First-principles data

cubic Ga1 Mo6 Si1 (Pm-3), Nb_Mo defect, 1 in 24 by mBEEF (remark: doubtful: it includes the strain energy of another functional's geometry) -> substitutional energy -0.33 eV
Ir (I4/mmm), As substituting for Ir, 1 in 36 by TM (remark: doubtful: it includes the strain energy of another functional's geometry) -> substitutional energy 1.08 eV